DFT results

a-Al₂O₃ with a surface OH coverage of 7.2 per nm², reaction HfCp(OMe)3 → Hf(C5H5)(OMe)2* + OMe* (HfCp(OMe)3 = (cyclopentadienyl)trimethoxohafnium), A = 1.11 nm² per cell; r²SCAN+rVV10 (remark: crowded by its periodic images; one patch of a glass that a learned potential made; the slab has a lower form); partial charge of the reacting Al atom at the transition state from Bader analysis: 2.60 e; partial charge of the reacting Hf atom at the transition state from Bader analysis: 2.58 e